formula, system, functional, remark, "E_ads per O atom vs. gas-phase H2O − H2, negative when exothermic [eV]"
O-atom adlayer on ZrSi2(021) (Si-terminated), "axes c < a < b, 4.9 O atoms/nm²", rev-vdW-DF2, this method missed its lab check on pure metals, -1.30